Simulation summary

α-cristobalite SiO2(101) surface with 4.9 single silanol groups per nm², band of the Si-O stretch of OH bonded to Si (mixed with the bend of OH bonded to Si; motion of the slab's own bonds; 5 modes per cell) at the reacting site before the step O-SiMe3* + AlMe3 → O-AlMe2* + SiMe4 (earlier: SiMe3(NMe2) binds at O-H and loses NMe2 as HNMe2), 1.6 nm² surface cell / rev-vdW-DF2 (remark: such values missed their lab check in r2SCAN+rVV10) / intensity-weighted band center in the harmonic approximation 895 1/cm